DFT results

r2SCAN+rVV10 gives BaCa2Ir (space group Cmcm) an electric field gradient asymmetry η at the barium nucleus of 0.15.
r2SCAN predicts that La2Pd4AuP3 (space group P-4m2) has an electric field gradient asymmetry η at the lanthanum nucleus of 0.27, an EFG tensor eigenvalue V_zz for Au of 12.8 ×10²¹ V/m² and an electric field gradient asymmetry η at the gold nucleus of 0.00.
r2SCAN gives MnRhPtGa (space group Pmmm) an electric field gradient asymmetry η at the manganese nucleus of 0.01 and an electric field gradient asymmetry η at the rhodium nucleus of 0.33.
r2SCAN predicts that TaCoNiPt (space group Pmmm) has an electric field gradient asymmetry η at the tantalum nucleus of 0.30.